At the DFT (r2SCAN) level, Ti4ZnC2Sb in P-6m2 shows a ratio of absorption cross-section to particle volume for a small sphere suspended in water at wavelengths of 400 to 700 nm of 17 μm²/μm³ and a ratio of absorption cross-section to particle volume for a small sphere suspended in water at wavelengths of 700 to 1350 nm of 5.3 μm²/μm³.